| Compound | Space group | System | Functional | Remark | Result |
|---|---|---|---|---|---|
| Zr2MoCu | Fm-3m | - | r2SCAN+rVV10+SOC | - | DOS within ~0.2 eV of E_F 0.684 states/eV per atom; average Fermi velocity 4.336 10⁵ m/s |
| AgAl7 | P4/mmm, No. 123 | - | HSE06 hybrid DFT | doubtful | DOS within ~0.2 eV of E_F 0.322 states/eV per atom |
| Ag2As3CuSr3 | R32, No. 155 | -3% isotropic strain within the (10-10) plane | HSE06 hybrid DFT | - | DOS within ~0.2 eV of E_F 0.051 states/eV per atom; total energy per atom referenced to zero strain 16.54 meV/atom; mean in-plane normal stress in the tension-positive convention -3.816 GPa |
| IrPtW2 | I4/mmm, No. 139 | - | DFT (PBEsol) | - | DOS within ~0.2 eV of E_F 0.594 states/eV per atom; average Fermi velocity 5.169 10⁵ m/s; VRH shear modulus G 195.6 GPa; isotropic Young's modulus in the Voigt–Reuss–Hill (VRH) scheme 494.0 GPa; elastic tensor component C11 502.5 GPa; elastic tensor component C12 315.5 GPa |
| Bi2In2Sn | C2/m, No. 12 | -1% isotropic strain within the (100) plane | DFT (PBEsol) | doubtful | DOS within ~0.2 eV of E_F 0.486 states/eV per atom; total energy per atom referenced to zero strain 1.533 meV/atom |
| Zr2Mo3Ir | R-3m | +3% shear strain between [11-20] and [1-100] | r2SCAN+SOC | - | DOS within ~0.2 eV of E_F 0.707 states/eV per atom |
| AuCa2Pd | Fm-3m, No. 225 | +1% isotropic strain within the (110) plane | SOGGA | - | DOS within ~0.2 eV of E_F 0.462 states/eV per atom; average Fermi velocity 6.918 10⁵ m/s; total energy per atom referenced to zero strain 1.306 meV/atom; mean in-plane normal stress in the tension-positive convention 0.983 GPa |
| Ag2CdGeS2Te2 | Fmm2, No. 42 | - | DFT (PBEsol) | - | DOS within ~0.2 eV of E_F 0.074 states/eV per atom; VRH shear modulus G 14.08 GPa; isotropic Young's modulus in the Voigt–Reuss–Hill (VRH) scheme 38.83 GPa; VRH Poisson's ratio 0.379; longitudinal wave speed c_L in a polycrystal 3.577 km s⁻¹; transverse wave speed c_T in a polycrystalline solid 1.578 km s⁻¹ |
| InLa2Si2 | Immm, No. 71 | - | r2SCAN+rVV10 | - | DOS within ~0.2 eV of E_F 0.570 states/eV per atom |
| Cu2La4O | I4/mmm, No. 139 | - | HSE06 hybrid DFT | - | DOS within ~0.2 eV of E_F 0.674 states/eV per atom; VRH shear modulus G 22.72 GPa; isotropic Young's modulus in the Voigt–Reuss–Hill (VRH) scheme 60.55 GPa; elastic tensor component C11 96.29 GPa; elastic tensor component C12 35.03 GPa; elastic tensor component C13 47.72 GPa |
| FeNiPt2 | P4/mmm, No. 123 | +1% isotropic strain within the (001) plane | r2SCAN meta-GGA | - | DOS within ~0.2 eV of E_F 0.579 states/eV per atom; average Fermi velocity 4.306 10⁵ m/s; spin polarisation near the Fermi level -55.17 %; maximum atom-resolved spin moment 3.505 Bohr magnetons; total energy per atom referenced to zero strain 2.419 meV/atom; mean in-plane normal stress in the tension-positive convention 2.922 GPa |
| Ag2Au2Sr | I4/mmm, No. 139 | - | DFT (PBEsol) | - | DOS within ~0.2 eV of E_F 0.397 states/eV per atom; unscreened plasma energy averaged over polarisation directions 5.304 eV; in-plane Drude plasma frequency 4.542 eV; Drude plasma frequency for light polarized along c 6.568 eV; direction-averaged resistivity scaling figure of merit (ρ_0λ) 14.78 10⁻¹⁶ Ω m²; resistivity–mean free path product in the basal plane 19.82 10⁻¹⁶ Ω m² |
| Y2In2S | R-3m | - | DFT-LDA | - | DOS within ~0.2 eV of E_F 0.640 states/eV per atom |
| YNiHgSi2 | I-4m2 | - | SCAN | - | DOS within ~0.2 eV of E_F 0.236 states/eV per atom |
| AlCa3 | P4/mmm, No. 123 | cell parameters taken from Ca3Mg | vdW-DF3-opt1 | doubtful | DOS within ~0.2 eV of E_F 1.392 states/eV per atom |
| TaNiB | Cmcm | - | r2SCAN+rVV10 | - | DOS within ~0.2 eV of E_F 0.320 states/eV per atom |
| anti-ThCr2Si2-type BiGd2O2 | - | +2% isotropic strain within the (001) plane | BLYP+U | - | DOS within ~0.2 eV of E_F 0.138 states/eV per atom; spin polarisation near the Fermi level -0.88 %; maximum atom-resolved spin moment 6.849 Bohr magnetons |
| AlZr2 | I4/mcm, No. 140 | +1.5% [100] uniaxial strain | DFT (PBEsol) | - | DOS within ~0.2 eV of E_F 1.109 states/eV per atom; total energy per atom referenced to zero strain 1.068 meV/atom; uniaxial normal stress (compression negative) 1.192 GPa |
| Cu4Si2Ti3 | P-62m, No. 189 | - | DFT (PBEsol) | - | DOS within ~0.2 eV of E_F 0.467 states/eV per atom; VRH shear modulus G 87.56 GPa; isotropic Young's modulus in the Voigt–Reuss–Hill (VRH) scheme 222.8 GPa; elastic tensor component C11 265.0 GPa; elastic tensor component C12 97.60 GPa; elastic tensor component C13 126.2 GPa |
| OV2 | P-3m1, No. 164 | - | r2SCAN meta-GGA | - | DOS within ~0.2 eV of E_F 0.640 states/eV per atom; average Fermi velocity 2.638 10⁵ m/s |
| ZrNb4 | R-3m | - | HSE06 hybrid DFT | - | DOS within ~0.2 eV of E_F 1.149 states/eV per atom; VRH shear modulus G 32.87 GPa; isotropic Young's modulus in the Voigt–Reuss–Hill (VRH) scheme 92.06 GPa; elastic tensor component C11 197.8 GPa; elastic tensor component C12 145.2 GPa; elastic tensor component C13 127.2 GPa |
| Au2Ta3 | I4/mmm, No. 139 | - | DFT-LDA | - | DOS within ~0.2 eV of E_F 0.618 states/eV per atom |
| GaB4P4Sb | Imm2 | - | DFT-LDA | - | DOS within ~0.2 eV of E_F 0.041 states/eV per atom |
| PdZn2Zr3 | P4mm, No. 99 | - | vdW-DF2 | - | DOS within ~0.2 eV of E_F 0.790 states/eV per atom |